{"formula": "indium gallium aluminum phosphide InGa2Al3P6", "sg": "No. 5", "case": "(100)-oriented surface, 17.6-Å-thick slab", "xc": "r2SCAN", "surface energy [J/m2]": 0.95}
{"formula": "ScHfPt4In2", "sg": "P-6m2", "case": "neutral Sc vacancy, 32-atom cell", "xc": "GAM", "density of states within about 0.4 eV of the Fermi level [states/eV per atom]": 0.549}
{"formula": "strontium zirconium aluminum oxide Sr2ZrAlO6", "sg": "No. 225", "case": "neutral Zr-on-Sr antisite defect (Zr_Sr), supercell size: 30 atoms", "xc": "HSE06", "density of states within about 0.4 eV of the Fermi level [states/eV per atom]": 0.273}
{"formula": "calcium rhodium oxide CaRh3O4", "sg": "No. 223", "case": "neutral O vacancy (V_O), 32-atom host supercell, chemical potentials taken from the elemental phases", "xc": "r2SCAN", "defect formation energy [eV]": 3.65}